TiPt$_7$ [No. 187] | r2SCAN | bulk modulus B$_0$ 261 GPa
Sn3Ge3Se5Te [P3m1] | PBEsol | E$_{form}$ -0.31 eV/atom
Sr$_2$MnO$_3$ [No. 15] | PET-OMat-S (machine-learned potential) (remark: not the ground state; without LO-TO splitting) | top zone-centre optical mode 571 cm^-1
Y$_2$Pd$_5$Si$_2$ [No. 123] | vdW-DF-cx | atomic volume 16.9 Å³ per atom